DFT results

formula; space group; case; functional; remark; isotropic ⁶¹Ni hyperfine interaction [MHz]
A-lanthanum sesquioxide; -; Ni_La, charge 0, spin 3/2, about C3v symmetry, nucleus: Ni with 4 O at 1.86 to 1.94 Å, part of the defect and with the most spin; PBEsol on HSE06 geometries; "transition-metal guests' couplings missed their lab check; much of the isotropic part may be the PAW potential's error; the orbital term is left out, and may be large"; 29.8
3C-carborundum; No. 216; Ni_Si, 3C polytype, charge 0, spin 1, about Cs symmetry, nucleus: Ni with 4 C at 1.95 to 1.96 Å, part of the defect and with the most spin; r2SCAN on HSE06 geometries; "transition-metal guests' couplings missed their lab check; much of the isotropic part may be the PAW potential's error; the orbital term is left out, and may be large"; 28.8
C; Fd-3m; Ni on C's site, charge +1, spin 1/2, about C2v symmetry, nucleus: Ni with 4 C at 1.75 to 1.78 Å, part of the defect and with the most spin; PBEsol on HSE06 geometries; "transition-metal guests' couplings missed their lab check; much of the isotropic part may be the PAW potential's error; the orbital term is left out, and may be large"; 4.90